Computed values

## amorphous InZnO_x (In/Zn = 1/3), Zn atom (bonded to 4 O; 3.41 Å from the defect) at an O vacancy holding two H (charge +2; as one H on metal and a hydroxyl; the missing O was bonded to 1 In and 3 Zn; nearest metals Zn at 1.9 Å, Zn at 1.9 Å, In at 2.4 Å, Zn at 2.5 Å and Zn at 3.0 Å)
r2SCAN results
remark: not checked against measurements; a learned potential made the glass; without the cell's charged background, about 0.2 eV higher per unit of positive charge; with the core hole its sign may differ
ΔEB(Zn 1s, initial state) with respect to the pristine-film Zn average: -0.08 eV
Zn 1s BE shift (initial state only, same atom, defective minus pristine): -0.05 eV

## amorphous form of InGaZnO4, Zn atom (with a share of the trapped electrons; neighbours O at 2.01, 2.01 and 2.26 Å; nearest metal Zn at 2.44 Å; 2.42 Å from the defect) at an O vacancy (charge 0; the missing O was bonded to 1 Ga and 2 Zn; nearest metals Zn at 1.8 Å, Zn at 2.4 Å, Ga at 3.5 Å, Zn at 3.6 Å and Zn at 3.6 Å)
r2SCAN results
remark: not checked against measurements; a learned potential made the glass; it may ionize in a larger cell; includes a lasting rearrangement of the glass; with the core hole its sign may differ
ΔEB(Zn 1s, initial state) with respect to the pristine-film Zn average: -0.07 eV
Zn 1s BE shift (initial state only, same atom, defective minus pristine): 0.03 eV

## amorphous 1:1:4 indium-gallium-zinc oxide, Zn atom (bonded to 5 O; to 4 O without the defect; 3.78 Å from the defect) at interstitial H (charge +1; as a hydroxyl; nearest metals Zn at 2.3 Å, Ga at 2.5 Å, Zn at 2.5 Å, In at 2.6 Å and Zn at 2.9 Å)
r2SCAN results
remark: not checked against measurements; a learned potential made the glass; includes a lasting rearrangement of the glass; without the cell's charged background, about 0.2 eV higher per unit of positive charge; with the core hole its sign may differ
ΔEB(Zn 1s, initial state) with respect to the pristine-film Zn average: 0.38 eV
Zn 1s BE shift (initial state only, same atom, defective minus pristine): -0.01 eV

## amorphous 5:1:6 indium-gallium-zinc oxide, Zn atom (bonded to 3 O; to 4 O without the defect; 3.18 Å from the defect) at an O vacancy holding two H (charge +2; as one H on metal and a hydroxyl; the missing O was bonded to 1 In, 1 Ga and 1 Zn; nearest metals Zn at 1.7 Å, Ga at 2.0 Å, In at 2.8 Å, Zn at 3.3 Å and Zn at 3.3 Å)
r2SCAN results
remark: not checked against measurements; a learned potential made the glass; without the cell's charged background, about 0.2 eV higher per unit of positive charge; with the core hole its sign may differ
ΔEB(Zn 1s, initial state) with respect to the pristine-film Zn average: 0.65 eV
Zn 1s BE shift (initial state only, same atom, defective minus pristine): 0.22 eV